First-principles data

According to HSE06, VSi2 (I4/mmm) (remark: doubtful: it includes the strain energy of another functional's geometry) has a ΔE (vs. P6422 phase) of 87.81 meV atom⁻¹.
At the SevenNet-0 (machine-learned potential) level, α-cristobalite AlPO4 shows a ΔE (vs. P6422 phase) of -11.75 meV atom⁻¹.